r2SCAN predicts that the GaNi7(100) surface in #225 has a surface energy per unit area of 2.35 J/m².
r²SCAN+U gives AlInNi15O32Si7 in #8 a density ρ of 5.38 g/cc and a ΔE vs. competing phases of 20 meV atom⁻¹.
r²SCAN+U predicts that CaMnO2 in R-3m has a total magnetic moment per atom of 0.00 μB per atom.
DD-r²SCANH with spin-orbit coupling gives Zn4PS2Br in I-42m a theoretical band gap of 3.24 eV.
r²SCAN+U predicts that Fe2W2MoO12 in P-1 has a theoretical band gap of 3.00 eV.
r2SCAN gives CuO4Pr2 in #64 a shear modulus of elasticity of 66 GPa and an E-modulus of 171 GPa.
r²SCAN+rVV10, against HSE06's band edges gives F_{O} in O3Sb2 in #227 an EC − ED of the dopant of 1.22 eV, an acceptor ionisation energy (EA − EV) of 2.92 eV and a depth of the deepest CTL from the closest band edge of 1.22 eV.
HSE06 gives BaLa6O4(PO4)4 in P-1 a static dielectric constant ε0 of 15.2.